Simulation summary

[r2SCAN+rVV10] freestanding Hf₀.₅Zr₀.₅O₂ membrane with (001) faces and 6 cation layers, derived from the polar oIII polymorph (Pca2_1), polar axis ∥ c, alternating Hf/Zr planes, 1 HF added per face per 26 Å², +/− faces from as-cut P (remark: not checked against measurements; the film left that phase as it relaxed, and what it became depends on the search): change from the bulk in the spacing between cation layers 1 and 2 (counted from the polarization's positive face) = -8.7 %, change from the bulk in the spacing between cation layers 2 and 3 (counted from the polarization's positive face) = 12.0 %, change from the bulk in the spacing between cation layers 3 and 4 (counted from the polarization's positive face) = -8.9 %, change from the bulk in the spacing between cation layers 4 and 5 (counted from the polarization's positive face) = 12.0 %, change from the bulk in the spacing between cation layers 5 and 6 (counted from the polarization's positive face) = -8.7 %
[r2SCAN+rVV10] a free-standing (110) film of 5 cation layers cut from tetragonal (P42/nmc) ZrO2, indexed on a 3.6 × 3.6 × 5.2 Å cell, bare, held to its symmetry (remark: this method missed its lab check; keeps its phase only while its symmetry is held): change from the bulk in the spacing between cation layers 1 and 2 (counted from the surface, mean of both faces) = 2.3 %, change from the bulk in the spacing between cation layers 2 and 3 (counted from the surface, mean of both faces) = 1.2 %
[r2SCAN+rVV10] M-phase (P21/c) HfO₂ (1̄11) film with 5 layers of metal ions and vacuum on both sides, double-sided H₂O adsorption, 2 per side per 44 Å² cell (remark: not checked against measurements): change from the bulk in the spacing between cation layers 1 and 2 (counted from the surface, mean of both faces) = 0.2 %, change from the bulk in the spacing between cation layers 2 and 3 (counted from the surface, mean of both faces) = 0.4 %
[r2SCAN+rVV10] substrate-free ultrathin film of anatase-type TiO₂ (parent space group I41/amd, (100) orientation, 8 cation layers), 2×1 slab model with a 72 Å² cross section, 4 HF added to each of its two faces (remark: not checked against measurements): change from the bulk in the spacing between cation layers 1 and 2 (counted from the surface, mean of both faces) = 3.0 %, change from the bulk in the spacing between cation layers 2 and 3 (counted from the surface, mean of both faces) = -2.2 %, change from the bulk in the spacing between cation layers 3 and 4 (counted from the surface, mean of both faces) = 2.0 %, change from the bulk in the spacing between cation layers 4 and 5 (counted from the surface, mean of both faces) = -1.7 %